We ran DD-PBE0 on HSE06 geometries on a defect pair of a Li interstitial defect and a Cd substitutional on Ga (Liᵢ–Cd_Ga) in alpha-GaN (charge +1, spin 1/2, about Cs symmetry, nucleus: Ga with 4 N at 1.94 to 1.95 Å, 3.49 Å from the atom with the most spin) and found that its ⁶⁹Ga quadrupole coupling constant is -1.92 MHz and its spin-up minus spin-down electron count in the atom's Voronoi cell is -0.002 electrons.